DFT results

TaS2 (space group R-3m) was studied in rVV10, where its density of states N(E) averaged over approximately E_F ± 0.4 eV equals 0.489 states/eV per atom and its highest Γ-point phonon frequency of the simulation cell equals 361.2 1/cm.

L10 ZnPt was studied in HSE12, where its density of states N(E) averaged over approximately E_F ± 0.4 eV equals 0.172 states/eV per atom and its highest Γ-point phonon frequency of the simulation cell equals 196.8 1/cm.

Ba2Cd2Cu4ZnHg (space group C222) was studied in hybrid DFT (HSE06), where its density of states N(E) averaged over approximately E_F ± 0.4 eV equals 0.453 states/eV per atom, its Voigt–Reuss–Hill shear modulus equals 13.52 GPa, its isotropic Young's modulus in the Voigt–Reuss–Hill (VRH) scheme equals 36.70 GPa, its highest Γ-point phonon frequency of the simulation cell equals 149.1 1/cm, its isotropic Poisson ratio (VRH) equals 0.357 and its longitudinal wave speed c_L in a polycrystal equals 2.900 km s⁻¹.

Ti2VBi (space group P4/mmm) was studied in WC, where its density of states N(E) averaged over approximately E_F ± 0.4 eV equals 0.973 states/eV per atom.

Within WC, Mn2NiPt9 (space group P-3m1) (+2.4% biaxial strain in the (0001) plane, other dimensions held) is found to have a density of states N(E) averaged over approximately E_F ± 0.4 eV of 1.129 states/eV per atom, an electron spin polarization in an energy window around E_F of -1.82 % and a maximum local spin moment of 3.781 μ_B.

Within hybrid DFT (HSE06), BaCaNb2B8 (space group Immm) is found to have a density of states N(E) averaged over approximately E_F ± 0.4 eV of 0.227 states/eV per atom.

Ge4Si3C (space group Pm) was studied in DFT-PBEsol, where its density of states N(E) averaged over approximately E_F ± 0.4 eV equals 0.170 states/eV per atom.

Ta5NbC6 (space group P-62m) was studied in rSCAN, where its density of states N(E) averaged over approximately E_F ± 0.4 eV equals 0.510 states/eV per atom.

Within DFT (LDA), Rh10SnPb (space group C2/m) (+2% uniaxial strain along [100]) is found to have a density of states N(E) averaged over approximately E_F ± 0.4 eV of 1.209 states/eV per atom, an E_strain of 3.944 meV atom⁻¹ and a uniaxial stress (tension positive) of 4.360 GPa.

Within SOGGA11, Hf2NbRh6Zn3 (space group Immm) is found to have a density of states N(E) averaged over approximately E_F ± 0.4 eV of 0.478 states/eV per atom.

Within DFT (r2SCAN), Mo3Ge2Sn (space group P3m1) is found to have a density of states N(E) averaged over approximately E_F ± 0.4 eV of 0.545 states/eV per atom, an electron spin polarization in an energy window around E_F of -2.69 % and a maximum local spin moment of 2.699 μ_B.

Within r2SCAN+D3(BJ)+SOC, Sc2Sb (space group P4/nmm) is found to have a density of states N(E) averaged over approximately E_F ± 0.4 eV of 0.783 states/eV per atom.

Si5C (space group P-6m2) (-3% uniaxial strain along [1-100], other dimensions held) was studied in DFT (r2SCAN), where its density of states N(E) averaged over approximately E_F ± 0.4 eV equals 0.117 states/eV per atom, its E_strain equals 8.607 meV atom⁻¹ and its uniaxial stress (tension positive) equals -5.685 GPa.

Au4Al (space group I4/m) was studied in HISS, where its density of states N(E) averaged over approximately E_F ± 0.4 eV equals 0.236 states/eV per atom.

Within hybrid DFT (HSE06), MgLaAuZn (space group Imm2) is found to have a density of states N(E) averaged over approximately E_F ± 0.4 eV of 0.470 states/eV per atom.

Zr3CoAu5Al3 (space group Imm2) was studied in N12, where its density of states N(E) averaged over approximately E_F ± 0.4 eV equals 0.377 states/eV per atom.